crystal  case  theory  remark  ΔH$_{r}$ at 298 K [eV]
reaction Ru(cod)(CO)3(g) + 19/2 O2(g) → Ru(s) + 11 CO2(g) + 6 H2(g)  cod: 1,5-cyclooctadiene  ωB97M(2) with measured sublimation enthalpies  the same calculation in ωB97M-V missed its lab check  -39.80
reaction MoCp(CO)2(NO)(g) + 3/4 chd(g) → Mo(s) + 3/4 C6H6(g) + CpH(g) + 3/2 CO2(g) + 1/2 HCN(g) + 1/4 N2(g)  chd: 1,3-cyclohexadiene  CCSD(T) with measured sublimation enthalpies  -  -1.95